K2MnReF12 (R-3m) | GGA-PBEsol | net moment: 0.25 μB/atom
Ca2MgNi2 (Immm) | WC | energy of formation: -0.12 eV/atom
IrAg2Zn5 (C2/m), Fe substituting for Ir, 1 in 4 | r2SCAN+rVV10 (remark: doubtful: it includes the strain energy of another functional's geometry) | substitution energy: 1.11 eV
W2N3 (P63/mmc), As substituting for N (3-fold site), 1 in 24 | HSE | density of states within about 0.4 eV of the Fermi level: 0.218 states/eV per atom
ZrMoSi (Pnma), (001) surface, 16.3 Å film | HSE03 | density of states within about 0.2 eV of the Fermi level: 0.482 states/eV per atom
Ti2Mn2VFeAl2 (P-4m2) | GGA-PBEsol (remark: doubtful) | reflectance at 589 nm: 52.12 % | refractive index at 589 nm: 3.992 | extinction coefficient at 589 nm: 2.903 | refractive index at 193 nm: 1.259 | extinction coefficient at 193 nm: 1.699
ordered Ga2Se2Te0.5S0.5 (Pmm2) | GGA-PBEsol | energy of formation: -0.52 eV/atom
Pd3Te3Se (Cm) | r²SCAN | mean distance from Te to its 4 nearest neighbours: 2.761 Å | mean distance from Se to its 4 nearest neighbours: 2.601 Å
PbZnSeTe (P3m1), sheet, 2 layers | r2SCAN+rVV10 (remark: doubtful) | ionization energy: 5.69 eV
ThP2S6 (P42/m), (101) surface, 11.3 Å film | GGA-PBEsol | electron affinity: 4.43 eV
InRhF6 (C2/m) | HSE06+D3 (remark: doubtful) | hole mass (harmonic mean over directions): 7.636 m_e
TlNiO3 (Pnma), (001) surface, 5.2 Å film | r²SCAN | computed band gap: 0.32 eV
ZnCd5S2SeTe3 (Cm) | OFR2 | mean electron mass: 0.09 m_e
CaSe2O5 (C2/c), (001) surface, 13.4 Å film | BEEF-vdW | computed smallest direct gap: 3.703 eV
Sr3Ag3Zn8 (C2/m), zinc-site gallium (Ga(Zn)) (5-fold site), 1 in 16 | SevenNet-0 (machine-learned potential) | substitution energy: -0.36 eV
ScTaAl4 (F-43m), neutral tantalum vacancy (V(Ta)), 24-atom cell, from the pure elements | MACE-MPA-0 (machine-learned potential) | defect formation energy: 1.73 eV
NbW4Si10 (I4/mmm) | MACE-MPA-0 (machine-learned potential) | elastic constant C44: 173.1 GPa | Poisson's ratio (Hill average): 0.237
LaIrRhSnP (P4/nmm), (100) surface, 4.1 Å film | GGA-PBEsol | density of states within about 0.2 eV of the Fermi level: 0.644 states/eV per atom
RbScIn2Cl6 (R3), neutral indium vacancy (V(In)) (site 2 of 2), 30-atom cell, from the pure elements | r²SCAN (remark: doubtful: it includes the strain energy of another functional's geometry) | defect formation energy: 0.52 eV
Mg3Cd3S4Te2 (P3m1), tellurium-site antimony (Sb(Te)) (next to 3 Cd and 1 Mg), 1 in 8 | PBEsol+D3(BJ) (remark: doubtful: it includes the strain energy of another functional's geometry) | substitution energy: 1.28 eV
LiZnCl3, neutral Cl vacancy (2-fold site) in a sheet, 40-atom cell | LDA | electron affinity: 5.54 eV
Ca3Au4Zn2In2 (P-3m1), neutral indium-on-zinc antisite defect (In(Zn)), 33-atom cell | r²SCAN | density of states within about 0.4 eV of the Fermi level: 0.456 states/eV per atom
Sn3Pt2S10 (C2/m), sheet, 1 layer | r2SCAN+rVV10 | cleavage energy: 0.27 J/m2
Nb3CrAl2C2 (P3m1), aluminum-site indium (In(Al)) (15-fold site), 1 in 8 | r²SCAN | lattice constant a: 3.066 Å | lattice constant c: 13.62 Å | mean distance from the doped site to its 15 nearest neighbours: 3.055 Å | change in volume per atom: 1.221 %
Y2Au2In (P4/mbm), neutral yttrium vacancy (V(Y)), 30-atom cell | GAM | density of states within about 0.4 eV of the Fermi level: 0.670 states/eV per atom
LaCoBC (P4/nmm) | vdW-DF-cx | density of states within about 0.2 eV of the Fermi level: 0.989 states/eV per atom | spin polarisation near the Fermi level: -30.80 % | largest spin moment on one atom: 0.297 μB
SmPdZn (P-62m) | BEEF-vdW | computed band gap: 0.00 eV
Ba2RhNi (R3m), neutral Ni vacancy, 28-atom cell | r²SCAN | density of states within about 0.4 eV of the Fermi level: 0.838 states/eV per atom | spin polarisation near the Fermi level: -6.38 % | net spin moment of the cell: 5.001 μB | largest spin moment on one atom: 0.158 μB
MgVGaO4 (Imma), Ni substituting for V, 1 in 4 | WC | density of states within about 0.4 eV of the Fermi level: 0.320 states/eV per atom | spin polarisation near the Fermi level: 93.74 % | net spin moment of the cell: 6.986 μB | largest spin moment on one atom: 1.600 μB
MoReS3Te (Pm), neutral Li interstitial, 24-atom cell | HSE | density of states within about 0.4 eV of the Fermi level: 0.299 states/eV per atom
ScHf2B6 (P-31m), hafnium-site zirconium (Zr(Hf)), 1 in 12 | r²SCAN | lattice constant a: 5.438 Å | lattice constant c: 3.491 Å | mean distance from the doped site to its 12 nearest neighbours: 2.526 Å | change in volume per atom: 0.257 %
ordered ScTiNi4Al1.5Ga0.5 (Cm) | r²SCAN | energy of formation: -0.57 eV/atom